DFT results

r2SCAN meta-GGA run on a-InGaZnO (In:Ga:Zn = 4:1:1), O atom (bonded to 3 In and 1 Ga at 1.91 to 2.21 Å), non-defective cell, melt-quench realization 1 (remark: such values missed their lab check; a learned potential made the glass) finished: quadrupole coupling C_Q of ¹⁷O = 1.65 MHz, field-gradient asymmetry η = 0.17
LAK on r²SCAN geometries run on a-InGaZnO (In:Ga:Zn = 10:1:1), O atom (bonded to 3 In at 2.06 to 2.11 Å) (the lower in coupling of 2 such), non-defective cell, melt-quench realization 1 (remark: such values missed their lab check; a learned potential made the glass) finished: quadrupole coupling C_Q of ¹⁷O = 4.83 MHz
r²SCAN with semicore states run on amorphous In-Ga-Zn oxide (In:Ga:Zn = 1:2:1), O atom (bonded to 3 Ga at 1.81 to 2.04 Å), defect-free, quenched sample 2 (remark: such values missed their lab check; a learned potential made the glass) finished: quadrupole coupling C_Q of ¹⁷O = 5.53 MHz
r2SCAN meta-GGA run on amorphous In-Ga-Zn oxide (In:Ga:Zn = 4:2:3), O atom (bonded to 1 In and 3 Zn; 3.25 Å from the defect) at interstitial H (charge -1; as a hydroxyl; nearest metals Zn at 2.4 Å, Ga at 2.5 Å, Zn at 3.0 Å, In at 3.2 Å and Ga at 3.3 Å) (remark: such values missed their lab check; a learned potential made the glass; it may ionize in a larger cell; metals trap two of the electrons, and in HSE06 such forms are almost never as stable as charge +1; includes a lasting rearrangement of the glass; the sign means little, as η is near 1) finished: quadrupole coupling C_Q of ¹⁷O = -1.77 MHz, field-gradient asymmetry η = 1